First-principles data

Calculations on the reaction Hf(NMe2)4 → HfC8H24N4(H)* (in which the surface's O-H bond parts, with what it took from the surface in brackets; Hf(NMe2)4 = tetrakis(dimethylamido)hafnium) at a full inhibitor layer of p-toluidine (bound by toluidine + OH* → C7H8N* + H2O; 4.2 per nm²) on amorphous HfO2 surface with an OH density of 6.7 nm⁻² (at a gas pressure of 10 Pa, in a 1.19 nm² simulation cell) with transition-state theory on HSE06-D3(BJ)//r²SCAN+rVV10 (remark: not checked against measurements; a higher saddle may lie on the way; a product has no bond to the surface, and might desorb; one patch of a glass that a learned potential made; other bonds change too; with estimated vibrations) yield a log10 of the back-reaction rate constant in s⁻¹ at 250 °C of -2.0.

With r²SCAN+rVV10, we obtain for the reaction Cl* + MoO2Cl2 → MoO2Cl3* (bound by one of its O in the place of that Cl) on Cu(100) carrying one Cl per two surface atoms in fourfold hollows, c(2×2) ordered (lateral cell area: 1.01 nm²) (remark: the product is barely a minimum) a length of the new Mo-Cl bond in the product of 2.33 Å and a length of the new O-Cu bond in the product of 2.10 Å.

Calculations on (cyclopentadienyl)tris(dimethylamido)hafnium adsorbed on α-cristobalite SiO2(101) with 4.9 Si-H per nm² (1.63 nm² cell, gas at 10 Pa) with transition-state theory on rev-vdW-DF2//r²SCAN+rVV10 (remark: not checked against measurements) yield a log10 of the equilibrium fractional coverage of the molecular (non-dissociated) precursor state at 250 °C, ignoring its reactions of -10.5.

Calculations on (1,3-cyclohexadiene)(p-cymene)ruthenium adsorbed on a full inhibitor layer of aniline (bound by aniline → C6H6N* + ½ H2; 4.5 per nm²), less one molecule per cell, on bare TiN(100) surface (lateral cell area: 1.78 nm²) with transition-state theory on rev-vdW-DF2//r²SCAN+rVV10 (remark: not checked against measurements; its electronic state is in doubt; with estimated vibrations) yield an Arrhenius activation energy for molecular desorption (250 °C) of 0.71 eV, a log10(k_des/s⁻¹) for molecular desorption at 150 °C of 10.5 and a log10(k_des/s⁻¹) for molecular desorption at 250 °C of 12.1.

With r²SCAN+rVV10, we obtain for the reaction WF6 → WF5* + F* at a full inhibitor layer of acetylacetone (enol) (bound by Hacac → C5H7O2* + ½ H2; 2.7 per nm²), less one molecule per cell, on bare W(110) (1.48 nm² cell) (remark: not checked against measurements) a reaction energy from the separated reactants to the adsorbed products of -4.29 eV.

Calculations on the reaction HfCl4 → HfCl4* (between the inhibitors) at a full inhibitor layer of (dimethylamino)dimethyl(octyl)silane (bound by SiMe2(nOct)(NMe2) → SiC12H28N* + ½ H2; 1.9 per nm²), less one molecule per cell, on Ru(0001) (clean surface) (at a gas pressure of 10 Pa, in a 1.57 nm² simulation cell) with transition-state theory on rev-vdW-DF2//r²SCAN+rVV10 (remark: not checked against measurements; from a constrained structure, not a true saddle; the inhibitors move aside, over an unknown barrier; the reference layer relaxed to a lower form; the top may be a constrained point on the way into the layer; with estimated vibrations) yield a log10 of the back-reaction rate constant in s⁻¹ at 250 °C of -6.9 and a log10 of the fraction of impinging molecules that react at 250 °C of -0.1.